First-principles data

At the r2SCAN meta-GGA level, Ca2Pt2Ge3 (Cmcm) shows a nearest neighbours (Ge–Ge) of 2.43 Å, a nearest neighbours (Pt–Ge) of 2.49 Å and a nearest neighbours (Ca–Ge) of 2.95 Å.

According to r2SCAN meta-GGA, Zr2AuAl (Pmmm) has a colour CIELAB (L*) of 77, a colour CIELAB (a*) of 2, a colour CIELAB (b*) of 4 and a colour CIELAB (C*) of 4.

According to r2SCAN+rVV10, Pt(SO4)2 (C2/m) has a gap slope with pressure of -36.6 meV/GPa, a theoretical gap slope with log volume of 0.62 eV, a theoretical least direct gap slope with log volume of 0.55 eV and a hydrostatic bulk modulus of 16.9 GPa.

At the r2SCAN meta-GGA level, RaHf(AsO4)2 (C2/m) shows an energy above hull of 0.0 meV/atom, a cohesive energy of 5.43 eV/atom, a density of 5.74 g/cm³ and a formation energy with spin-orbit coupling of -2.400 eV/atom.